Computed values

PBE+D3(BJ) gives As at the Se position (As_Se) (site 7 of 7) in Ti4SSe7 (Pm, #6) (1 in 28) a density of states within about 0.4 eV of the Fermi energy of 0.420 states/eV per atom. MS2 gives a neutral B interstitial defect (B_i) in W (tungsten) (32-atom cell) a density of states within about 0.4 eV of the Fermi energy of 0.483 states/eV per atom.